HSE06 (partly with r2SCAN force constants) + T-matrix and Boltzmann transport run on rhombohedral ZnInGaO4 (space group R3m, rhombohedral), Au_{Zn} defect, ordered cell, q = +1, no phonon-electron scattering, n_def = 1e20 cm⁻³, isotropic average (remark: the same calculation in r2SCAN missed its lab check on dopants that give free carriers; the defect's scattering is probably a little low; the real, disordered material conducts heat much less well) finished: lattice thermal conductivity at 300 K (free paths limited by boundaries to 20 nm) = 4.66 W/(m K), lattice thermal conductivity at 300 K (free paths limited by boundaries to 100 nm) = 7.24 W/(m K), lattice thermal conductivity at 300 K (free paths limited by boundaries to 1000 nm) = 11.4 W/(m K)
DFT (PBEsol) run on supported Nb_3 cluster on bare TiN(100), best structure from the search, no reaction with the substrate (remark: the same calculation in r2SCAN+rVV10 missed its lab check) finished: binding energy per atom against isolated adatoms (positive if bound) = 1.67 eV, energy to detach one atom as an isolated adatom = 2.04 eV, energy per atom relative to the bulk metal = 2.06 eV
r2SCAN+rVV10 run on orthorhombic Pca2₁ HfO2, (001)-oriented film under 0% epitaxial (biaxial) strain, coherent polarization switching through the tetragonal phase (remark: this method missed its lab check; real films switch at far lower fields) finished: intrinsic coercive field from the path's steepest slope (forward) = 19.0 MV/cm, intrinsic coercive field from the path's steepest slope (backward) = 19.1 MV/cm
r2SCAN+rVV10 run on unsupported 6-cation-layer HfO2 (-111) slab cleaved from the monoclinic P21/c phase, adsorbate-free, 1 Ba substituted for Hf and 1 O removed per 44 Å² cell, Ba at surface cation sites (remark: this method missed its lab check) finished: segregation energy from the film's middle (negative if favorable) = -3.325 eV per Ba